Computed values

r²SCAN predicts that Ba2InAsO6 [Fm-3m] has an energy of formation of -2.27 eV per atom.

r2SCAN+rVV10 predicts that Rb9In5As8 [Ccce] has an energy of formation of -0.57 eV per atom.